{"formula": "solid Pb(C9H10NS2)2 (C9H10NS2 has SMILES CN(Cc1ccccc1)C(=S)[S-])", "case": "molecular solid, space group: P2/c, formula units per primitive cell: 2", "xc": "r²SCAN-D4//rev-vdW-DF2", "remark": "the same calculation in rev-vdW-DF2 missed its lab check on differences between like compounds", "static energy of sublimation ΔE_sub, phonons and molecular vibrations excluded [kJ/mol]": 196.9, "approximate solid-to-gas enthalpy change at 298 K (static energy change − 2RT) [kJ/mol]": 191.9, "van der Waals (D4) contribution to the static-lattice sublimation energy [kJ/mol]": 110.3}
{"formula": "sublimation Al2(C7H10NO)2(Me)4(s) → Al2(C7H10NO)2(Me)4(g) (C7H10NO has SMILES [O-]N=C1CC2CCC1C2)", "case": "molecular solid, space group: C2/c, formula units per primitive cell: 2", "xc": "PBE0-D4//rev-vdW-DF2", "remark": "the same calculation in rev-vdW-DF2 missed its lab check on differences between like compounds", "static energy of sublimation ΔE_sub, phonons and molecular vibrations excluded [kJ/mol]": 132.5, "approximate solid-to-gas enthalpy change at 298 K (static energy change − 2RT) [kJ/mol]": 127.6, "van der Waals (D4) contribution to the static-lattice sublimation energy [kJ/mol]": 143.1}
{"formula": "solid Ru(C7H7O)(C5H5) (C7H7O has SMILES CC([O-])=C1C=CC=C1)", "case": "molecular solid, space group: P21/c, formula units per primitive cell: 4", "xc": "rev-vdW-DF2", "remark": "this method missed its lab check on differences between like compounds; this functional's sublimation energies depend on the pseudopotentials", "static energy of sublimation ΔE_sub, phonons and molecular vibrations excluded [kJ/mol]": 112.3, "approximate solid-to-gas enthalpy change at 298 K (static energy change − 2RT) [kJ/mol]": 107.4, "static sublimation energy without molecular relaxation [kJ/mol]": 116.7, "energy change upon gas-phase geometry optimization of a molecule extracted from the crystal [kJ/mol]": -4.4}
{"formula": "solid Ru(C5H6ClO2)3 (C5H6ClO2 has SMILES CC(=O)C(Cl)=C(C)[O-])", "case": "molecular crystal, space group C2/c, 2 formula units per primitive cell, hypothetical packing copied from the Fe analogue", "xc": "r²SCAN+rVV10//rev-vdW-DF2", "remark": "the same calculation in rev-vdW-DF2 missed its lab check on differences between like compounds", "static energy of sublimation ΔE_sub, phonons and molecular vibrations excluded [kJ/mol]": 157.8, "approximate solid-to-gas enthalpy change at 298 K (static energy change − 2RT) [kJ/mol]": 152.9}
{"formula": "sublimation Ti2(C6H15NSi)2(NMe2)4(s) → Ti2(C6H15NSi)2(NMe2)4(g) (C6H15NSi has SMILES CC[Si]([N-2])(CC)CC)", "case": "molecular solid, space group: P21/c, formula units per primitive cell: 2", "xc": "r²SCAN-D4//rev-vdW-DF2", "remark": "the same calculation in rev-vdW-DF2 missed its lab check on differences between like compounds", "static energy of sublimation ΔE_sub, phonons and molecular vibrations excluded [kJ/mol]": 130.9, "molar enthalpy of sublimation at T = 298 K [kJ/mol]": 129.2, "van der Waals (D4) contribution to the static-lattice sublimation energy [kJ/mol]": 92.7}
{"formula": "solid Hf(C11H19O2)4 (C11H19O2 has SMILES CC(C)C(=O)C=C([O-])CC(C)(C)C)", "case": "molecular crystal, space group C2/c, 2 formula units per primitive cell", "xc": "r²SCAN-D4//rev-vdW-DF2", "remark": "the same calculation in rev-vdW-DF2 missed its lab check on differences between like compounds", "static energy of sublimation ΔE_sub, phonons and molecular vibrations excluded [kJ/mol]": 169.5, "molar enthalpy of sublimation at T = 298 K [kJ/mol]": 167.3, "van der Waals (D4) contribution to the static-lattice sublimation energy [kJ/mol]": 131.0}
{"formula": "solid Hf(C5H5)2(CH6B)2 (CH6B has SMILES [BH3-]C)", "case": "molecular crystal, space group Pna21, 4 formula units per primitive cell, hypothetical packing copied from the Zr analogue", "xc": "PBE0-D4//rev-vdW-DF2", "remark": "the same calculation in rev-vdW-DF2 missed its lab check on differences between like compounds", "static energy of sublimation ΔE_sub, phonons and molecular vibrations excluded [kJ/mol]": 101.5, "approximate solid-to-gas enthalpy change at 298 K (static energy change − 2RT) [kJ/mol]": 96.6, "van der Waals (D4) contribution to the static-lattice sublimation energy [kJ/mol]": 98.7}
{"formula": "solid Rh(C6H4F3)(PMe3)(C2H4) (C6H4F3 has SMILES FC(F)(F)[c-]1cccc1)", "case": "crystalline molecular solid, Pbca phase, Z = 8 per primitive cell", "xc": "PBE0-D4//rev-vdW-DF2", "remark": "the same calculation in rev-vdW-DF2 missed its lab check on differences between like compounds", "static energy of sublimation ΔE_sub, phonons and molecular vibrations excluded [kJ/mol]": 96.4, "approximate solid-to-gas enthalpy change at 298 K (static energy change − 2RT) [kJ/mol]": 91.5, "van der Waals (D4) contribution to the static-lattice sublimation energy [kJ/mol]": 96.2}
{"formula": "solid Ti(C13H14)(OMe)(Me) (C13H14 has SMILES CC(C)(c1ccc[cH-]1)c1ccc[cH-]1)", "case": "molecular crystal, SG P21/c, 4 f.u./primitive cell, hypothetical packing modeled on the Zr analog", "xc": "PBE0-D4//rev-vdW-DF2", "remark": "the same calculation in rev-vdW-DF2 missed its lab check on differences between like compounds", "static energy of sublimation ΔE_sub, phonons and molecular vibrations excluded [kJ/mol]": 94.2, "approximate solid-to-gas enthalpy change at 298 K (static energy change − 2RT) [kJ/mol]": 89.2, "van der Waals (D4) contribution to the static-lattice sublimation energy [kJ/mol]": 100.3}
{"formula": "solid C5H10Ge (SMILES C#[C][Ge]([CH3])([CH3])[CH3])", "case": "molecular crystal, space group P21, 6 formula units per primitive cell, hypothetical packing copied from the Si analogue", "xc": "rev-vdW-DF2", "remark": "this method missed its lab check on differences between like compounds; this functional's sublimation energies depend on the pseudopotentials", "static energy of sublimation ΔE_sub, phonons and molecular vibrations excluded [kJ/mol]": 55.1, "approximate solid-to-gas enthalpy change at 298 K (static energy change − 2RT) [kJ/mol]": 50.1, "static sublimation energy without molecular relaxation [kJ/mol]": 58.0, "energy change upon gas-phase geometry optimization of a molecule extracted from the crystal [kJ/mol]": -3.0}
{"formula": "the sublimation Al3(OMe)3Cl6(s) → Al3(OMe)3Cl6(g)", "case": "molecular crystal, space group P21/c, 4 formula units per primitive cell", "xc": "r²SCAN+rVV10//rev-vdW-DF2", "remark": "the same calculation in rev-vdW-DF2 missed its lab check on differences between like compounds", "static energy of sublimation ΔE_sub, phonons and molecular vibrations excluded [kJ/mol]": 123.9, "molar enthalpy of sublimation at T = 298 K [kJ/mol]": 118.1}
{"formula": "solid C3H9B (SMILES CB(C)C)", "case": "molecular solid, space group: C2/c, formula units per primitive cell: 4", "xc": "r²SCAN+rVV10//rev-vdW-DF2", "remark": "the same calculation in rev-vdW-DF2 missed its lab check on differences between like compounds; the volume may be wrong, to judge by measurements", "static energy of sublimation ΔE_sub, phonons and molecular vibrations excluded [kJ/mol]": 36.5, "molar enthalpy of sublimation at T = 298 K [kJ/mol]": 31.2}
{"formula": "sublimation 1/2 Rh2(C8H10F3N2)4(s) → RhC16F6H20N4(g) (C8H10F3N2 has SMILES CC(C)(C)c1cc(C(F)(F)F)[n-]n1)", "case": "molecular solid with I41/a symmetry, 2-formula-unit primitive cell, idealized ordered version of a disordered crystal", "xc": "PBE0-D4//rev-vdW-DF2", "remark": "the same calculation in rev-vdW-DF2 missed its lab check on differences between like compounds", "static energy of sublimation ΔE_sub, phonons and molecular vibrations excluded [kJ/mol]": 338.2, "approximate solid-to-gas enthalpy change at 298 K (static energy change − 2RT) [kJ/mol]": 333.3}
{"formula": "solid Sc(C5H7O3)3 (C5H7O3 has SMILES COC(=O)C=C(C)[O-])", "case": "molecular crystal, SG P1̄, 2 f.u./primitive cell, hypothetical packing modeled on the Al analog", "xc": "r²SCAN+rVV10//rev-vdW-DF2", "remark": "the same calculation in rev-vdW-DF2 missed its lab check on differences between like compounds", "static energy of sublimation ΔE_sub, phonons and molecular vibrations excluded [kJ/mol]": 144.1, "approximate solid-to-gas enthalpy change at 298 K (static energy change − 2RT) [kJ/mol]": 139.1}
{"formula": "solid Ir(C5Me5)(C6H6)", "case": "molecular solid, space group: P1̄, formula units per primitive cell: 4", "xc": "r²SCAN+rVV10//rev-vdW-DF2", "remark": "the same calculation in rev-vdW-DF2 missed its lab check on differences between like compounds", "static energy of sublimation ΔE_sub, phonons and molecular vibrations excluded [kJ/mol]": 105.4, "approximate solid-to-gas enthalpy change at 298 K (static energy change − 2RT) [kJ/mol]": 100.4}
{"formula": "sublimation 1/3 Cu3(C5H4F3N2)3(s) → CuC5F3H4N2(g) (C5H4F3N2 has SMILES Cc1cc(C(F)(F)F)n[n-]1)", "case": "molecular crystal, space group Cc, 2 formula units per primitive cell", "xc": "rev-vdW-DF2", "remark": "this method missed its lab check on differences between like compounds; this functional's sublimation energies depend on the pseudopotentials", "static energy of sublimation ΔE_sub, phonons and molecular vibrations excluded [kJ/mol]": 323.6, "approximate solid-to-gas enthalpy change at 298 K (static energy change − 2RT) [kJ/mol]": 318.7}